*MoCl$_{5}$ → *MoCl$_{4}$ + *Cl on Mo(110) predosed with hydrogen to 10.7 atoms nm⁻², in-plane cell area 1.12 nm² | optB88-vdW//rev-vdW-DF2 (remark: the same calculation in rev-vdW-DF2 missed its lab check on clean surfaces' barriers; the saddle has no imaginary mode on a rigid slab; the layer rearranges into a higher form than its reference, and a lower one may exist) | transition-state energy relative to the gas-phase reactant -4.62 eV